Calculated properties

AlB2-type calcium disilicide in P6/mmm, #191, at a pressure of 2.5 GPa; HSE; lowest zone-center optical phonon frequency (negative if imaginary) -64.24 cm-1
Cs₃AgMoWO₈ in P3m1, #156; r²SCAN; average volume per atom 20 Å³ per atom
Pd₂AuCu₂ in C2/m, #12; GGA-PBEsol; theoretical bandgap 0.0 eV
zirconium germanate in Cmmm, #65, -2.25% strain along the [100] axis, no transverse cell relaxation; HSE; theoretical min. direct gap 3.253 eV
TiV in Imma; r²SCAN; average volume per atom 15 Å³ per atom
FrCs₅H₂F₄ in C2/m, #12; r²SCAN; electron effective mass m* 0.48 m0
CuAgCoBr₄ in I-4, #82; GGA-PBEsol (remark: without LO-TO splitting); highest-frequency Γ mode without LO–TO splitting 240 cm-1
cadmium sulfide in P6₃mc, #186; evGW@r2SCAN; theoretical bandgap 2.3 eV; vs measured: CdS (zincblende, F-43m): band gap = 2.4 eV (300 K, direct)
ScZrV2Bi2 in I4mm, on the lattice of ScZrV2Sb2; PBEsol+DMFT; largest paramagnetic-state d-shell local moment at long times 0.356 μB; largest equal-time local magnetic moment of any d shell 1.934 μB; m*/m_band 1.321
Bi₂OSe₂ in C2/m, #12; r2SCAN+D3(BJ) (remark: without LO-TO splitting); highest-frequency Γ mode without LO–TO splitting 557 cm-1
Co₈Si₃Ge in Pm-3m, #221; r²SCAN (remark: doubtful); degree of spin polarisation around E_F -61.08 %; largest local magnetic moment (spin contribution) 0.626 μB; enthalpy of mixing ΔH_mix from the Fm-3m end members Co₂Si and Co₂Ge 0.031 meV/atom
Li₃LaAs₂ in P-3m1, #164; LC-ωPBE; lowest zone-center optical phonon frequency (negative if imaginary) 119.5 cm-1
Sc2InAl2N5 in C2/m; HISS; theoretical bandgap 3.6 eV
Sr₂AgSb in R-3m, #166; GGA-PBEsol; formation energy per atom -0.7 eV per atom
Hf₂RuRh in Fm-3m, #225; r2SCAN+D3(BJ)+SOC; formation energy per atom -0.9 eV per atom
A15 Ta₃Au, ε_biax = -0.5% in the (001) plane; EAM (force field) (remark: without LO-TO splitting); highest-frequency Γ mode without LO–TO splitting 201 cm-1